Computed values

When Rh2InP (space group Pmmn) is calculated with r2SCAN, the single-crystal elastic constant C44 is 60.1 GPa, the single-crystal elastic constant C55 is 65.8 GPa and the single-crystal elastic constant C66 is 82.5 GPa. When V$_{2}$AlB$_{6}$ (space group P6/mmm) is calculated with r2SCAN, the absolute value of the nuclear quadrupole coupling constant of aluminum is 1.39 MHz, the highest-frequency Al NQR line is 0.418 MHz, the principal component of the electric field gradient at the boron site is 0.61 ×10²¹ V/m², the EFG asymmetry parameter η at the B site is 0.15, the absolute value of the nuclear quadrupole coupling constant of boron is 0.603 MHz and the highest-frequency B NQR line is 0.302 MHz. When CaLaNS (space group R3m) is calculated with r2SCAN, the energy separation between the two highest valence bands is 0.00 eV. We ran r2SCAN on Ca$_{5}$Mg$_{4}$Ag (space group P4/mmm) and found that its real part of the dielectric constant at a wavelength of 633 nm is -6.1 and its ε″(633 nm) is 8.3. We ran r2SCAN+rVV10 on La3GeP (space group Pmmn) and found that its plasma frequency ω$_{p}$ is 2.40 eV, its root mean square (RMS) electron velocity on the Fermi surface is 3.34 ×10⁵ m/s, its ρ·λ is 29.7 ×10⁻¹⁶ Ω m², its smallest principal plasma frequency is 2.28 eV, its maximum plasma frequency is 2.54 eV and its best-axis ρλ is 27.9 ×10⁻¹⁶ Ω m². When K2CdPt2O6 (space group C2/m) is calculated with r2SCAN shifted to the HSE06 gap, the static index of refraction (electronic only) is 2.16, the clamped-ion dielectric permittivity ε(∞) is 4.65, the n at 589 nm is 2.25, the Δn(λ → ∞) is 0.290, the Δn(589 nm) is 0.345 and the Abbe number V$_{d}$ is 16. When PdZn$_{8}$ (space group I4/mmm) is calculated with r2SCAN, the shear modulus of elasticity is 37.6 GPa, the tensile modulus is 101 GPa, the Poisson ratio (ν) is 0.35, the mass density is 8.36 g/cm³, the inverse volume compressibility is 112 GPa and the elastic anisotropy index Aᵁ is 0.52. We ran r2SCAN+rVV10 on C6H5AsN2S2 (space group P-1) and found that its bandgap pressure coefficient α$_{P}$ is -161 meV/GPa, its theoretical volumetric deformation potential of the energy gap is 1.85 eV, its theoretical change in the smallest direct energy gap per unit volumetric strain is 1.64 eV and its inverse volume compressibility is 11.5 GPa.